| Compound | System | Method | Remark | ⁷⁵As isotropic hfcc [MHz] | b(⁷⁵As) (anisotropic hf term, A∥ = a + 2b) [MHz] |
|---|---|---|---|---|---|
| gallium(III) nitride (GaN) | arsenic–boron complex (As(N)–B(Ga)), charge +1, spin 1/2, about Cs symmetry, nucleus: As with 1 B at 2.22 Å and 3 Ga at 2.30 to 2.31 Å, part of the defect and with the most spin | r²SCAN on HSE06 geometries | the isotropic part lacks core polarization; in a test radical the isotropic part was over 25% off the all-electron value | 116 | 152 |
| gallium(III) arsenide (GaAs) | nitrogen–hydrogen complex (N(As)–H(i)), charge 0, spin 1/2, about C3v symmetry, nucleus: As with 4 Ga at 2.45 to 2.46 Å, 10.3 Å from the atom with the most spin, mean of 3 alike | DD-PBE0 on HSE06 geometries | the isotropic part lacks core polarization | 9.32 | 0.31 |